Calculated properties

Compound & Theory & Remark & DH_298 (bond dissociation enthalpy) [kJ mol⁻¹] \\
\hline
gas-phase reaction NbEtCl4 → NbCl4 + Et & ωB97M(2)//PBE0-D3(BJ) & not checked against measurements & 161.1 \\